Within HSE06, O_N in willemite-II Si3N4 (I-43d) (6.25% O substitution) is found to have a calculated largest eigenvalue gap in the neighborhood of the Fermi level of 5.028 eV and a calculated HOMO-LUMO energy gap ΔE_HL of 0.000 eV. Experimentally, undoped Si3N4 (amorphous) has a band gap of 5.0 eV (298 K). Within HSE06@PBE, SiGeO4 (Cmmm) is found to have a calculated largest eigenvalue gap in the neighborhood of the Fermi level of 4.637 eV and a calculated HOMO-LUMO energy gap ΔE_HL of 4.637 eV. C_N in H4NF (P6_3mc) (substituted fraction x = 1/6) was studied in PBEsol, where its calculated largest eigenvalue gap in the neighborhood of the Fermi level equals 3.400 eV and its calculated HOMO-LUMO energy gap ΔE_HL equals 1.688 eV. Sb_S in a sheet of GeS (6.25% Sb substitution) was studied in HSE06 (remark: doubtful: the k-mesh, or the interpolation on it, may be too coarse), where its calculated largest eigenvalue gap in the neighborhood of the Fermi level equals 1.352 eV, its total spin magnetic moment of the cell equals 1 μ_B and its max. atomic spin moment m_s equals 0.128 μ_B.